Calculated properties

tetragonal Na2Y2V3O10 (space group I4/mmm) was studied in r2SCAN, where its net moment equals 0.18 μB per atom. Within MACE-MPA-0 (machine-learned potential), trigonal Ag6ScAl5O12 (space group P-31m) is found to have an energy of formation of -2.13 eV per atom. Within PBE, monoclinic Y6ScGaN8 (space group C2/m) is found to have a volume of 13.8 Å³ per atom. Within PET-OMAD-S+D3(BJ) (machine-learned potential), orthorhombic HfF2I2 (space group Cmmm) is found to have a volume of 29.3 Å³ per atom.